With GGA-PBEsol, we obtain for LuYO₃ in P3m1 a formation energy from the elements of -3.70 eV per atom.
As measured, BaC2 (I4/mmm) has a formation enthalpy of -74.9 kJ/mol (298.15 K). With PBE+D3, we obtain for BaC₂ in P6/mmm a formation energy from the elements of 1.24 eV per atom.
With PBE+U, we obtain for InCr₂Fe₃O₉ in Cmcm a formation energy from the elements of -1.92 eV per atom.
Calculations on ordered TiCl₁.₅I₁.₅ in Amm2 with PBE+D3(BJ) yield a formation energy from the elements of -1.39 eV per atom.